Calculated properties

- orthorhombic ordered VTa<sub>0.5</sub>Nb<sub>0.5</sub>O<sub>4</sub> (space group C222), -3% (001) biaxial strain: SevenNet-0 (machine-learned potential) volume per atom 12.6 A^3/atom
- trigonal ordered Ge<sub>1.5</sub>Si<sub>1.5</sub>N<sub>4</sub> (space group P31c): MS2 effective mass of electrons 0.35 m0
- monoclinic SnWS<sub>2</sub>Se<sub>2</sub> (space group Cm): HSEsol computed VBM–CBM gap 0.00 eV
- trigonal TaMoS<sub>3</sub>Se (space group P3m1), under biaxial strain of +3% in the (0001) plane, other dimensions fixed: rev-vdW-DF2 computed VBM–CBM gap 0.00 eV
- tetragonal TiNiCuAl (space group P4mm): PBE volume per atom 13.4 A^3/atom
- hexagonal NbReS<sub>4</sub> (space group P-6m2): r2SCAN DOS near E<sub>F</sub> (about ±0.2 eV) 0.558 states/eV per atom, spin polarization around the Fermi energy 19.95 %, largest local spin magnetic moment μ<sub>spin</sub> 0.520 μ_B
- rhombohedral NiCdTi<sub>2</sub>O<sub>6</sub> (space group R3): CHGNet 0.3.0 (machine-learned potential) lowest q = 0 optical phonon frequency ν<sub>opt</sub> (minus sign if imaginary) 96.85 1/cm
- monoclinic ZrCS (space group C2/m), -1% (001) biaxial strain: PBE volume per atom 14.9 A^3/atom
- PbFCl-type zirconium oxysulfide, +2% (001) biaxial strain: PBE (remark: doubtful) average high-frequency dielectric constant 10.31, isotropically averaged refractive index n(λ → ∞) 3.212
- In6AlP7 (space group I-4m2), +4.5% biaxial strain in the (001) plane: LDA reciprocal of the direction-averaged inverse hole effective mass 0.141 m0, strain energy E<sub>s</sub> 26.65 meV per atom, average in-plane normal stress (+ tensile, − compressive) 3.802 GPa
- orthorhombic Zr<sub>2</sub>Mo<sub>2</sub>InTe<sub>8</sub> (space group Imm2), +0.5% (001) biaxial strain: PBEsol DOS near E<sub>F</sub> (about ±0.4 eV) 0.375 states/eV per atom, largest local spin magnetic moment μ<sub>spin</sub> 0.001 μ_B
- hexagonal boron nitride (space group P-6m2), +3% (0001) biaxial strain: r2SCAN (remark: doubtful) reciprocal of the direction-averaged inverse hole effective mass 0.998 m0
- tetragonal NbGeSb (space group P4/nmm): PBE DOS near E<sub>F</sub> (about ±0.2 eV) 0.256 states/eV per atom
- rhodochrosite (manganese carbonate) (space group R-3c), -1.5% (10-10) biaxial strain: PBEsol+U computed VBM–CBM gap 3.78 eV
- rhombohedral Ta<sub>6</sub>NbC<sub>7</sub> (space group R-3m), pressurized to 9 GPa: PBEsol DOS near E<sub>F</sub> (about ±0.4 eV) 0.305 states/eV per atom
- rhombohedral ordered Ga<sub>0.5</sub>Al<sub>0.5</sub>As<sub>0.5</sub>Sb<sub>0.5</sub> (space group R3m), -2% strain applied along the [0001] axis: PBEsol volume per atom 25.4 A^3/atom